Calculated properties

compound & symmetry & functional & remark & net magnetization [μB/atom] \\
\hline
Li₄CuGa₂SbS₈ & Pc, no. 7 & r²SCAN+rVV10 & - & 0.00 \\
NaBi₇Cu₇RuO₈Se₈ & Pm, no. 6 & HSEsol & the magnetic order is undecided & 0.00 \\
Y₅AlSi₆O₂₁ & C2, no. 5 & PBE0 & - & 0.00 \\
Pd₂Te₃S & Cm, no. 8 & r²SCAN+rVV10 & - & 0.00 \\
Ti₉C₈As₂ & P-3m1, no. 164 & DFT (r2SCAN) & - & 0.00 \\
Sc₃Ta₂InB₈Sb & P3m1, no. 156 & DFT (r2SCAN) & - & 0.00 \\
Li₄MgZr₃N₆ & R-3m, no. 166 & DFT (r2SCAN) & - & 0.00 \\
MgSc₂Te₄ & Pnma, no. 62 & r²SCAN+rVV10 & - & 0.00 \\
KNa₅Si₄B₁₂ & P3m1, no. 156 & r²SCAN+rVV10 & - & 0.00 \\
Cs2ZnTe2 & Ibam & r²SCAN+rVV10 & - & 0.00 \\
KBiWMoO₈ & C2, no. 5 & r²SCAN+rVV10 & - & 0.00 \\
K₆Li₅TlBa₅Zn₆GeF₃₆ & Cm, no. 8 & DFT (r2SCAN) & - & 0.00 \\
Tb₂Fe₂NiSi₅ & Ibam, no. 72 & DFT (r2SCAN) & 4f moments left out & 0.00 \\
orthorhombic La₂TiO₅ & - & DFT (r2SCAN) & - & 0.00 \\
MgCdBe₂S₄ & I-4, no. 82 & DFT (r2SCAN) & - & 0.00 \\
lead sulfide & P2₁/c, no. 14 & r²SCAN+rVV10 & - & 0.00 \\
LiBa₂Sr₂BiTe₃ & P6₃/mmc, no. 194 & r²SCAN+rVV10 & - & 0.00 \\
Re₂TcI₉ & P2₁/m, no. 11 & r²SCAN+rVV10 & - & 0.00 \\
Sc₂Ti₄N₅ & C2/m, no. 12 & DFT (r2SCAN) & - & 0.00 \\
V₄Re & I4/m, no. 87 & DFT (r2SCAN) & - & 0.00 \\
CrSiF₆ & P-1, no. 2 & r²SCAN+U+rVV10 & the magnetic order is undecided & 0.50 \\
LaV15F48 & R-3 & hybrid DFT (HSE06) & the magnetic order is undecided & 0.41 \\
CuGa₇Ti₈O₂₈ & P1, no. 1 & hybrid DFT (HSE06) & - & 0.05 \\
MnTi₇O₁₆ & P-1, no. 2 & DFT (r2SCAN) & the magnetic order is undecided & 0.12 \\